First-principles data

formula  theory  closest C(ads)–Ti(surf) contact [angstrom]  closest N(ads)–Ti(surf) contact [angstrom]  C–N bond length in the adsorbate [angstrom]
adsorbed CN on N/Ti-terminated TiN(100)  rev-vdW-DF2  2.30  2.35  1.18